Task: estimate the band alignment in DD-RSH-CAM (as a correction to r²SCAN+rVV10) result for the (001) HgBa2O2Cl2 surface (space group C2/m, #12) (against: GaAs).
Answer: electron injection barrier from GaAs (DD-RSH-CAM) 2.92 eV, valence band barrier ΔE_v for holes from GaAs calculated with DD-RSH-CAM 2.26 eV and limiting band offset for confining carriers in GaAs (DD-RSH-CAM) 2.26 eV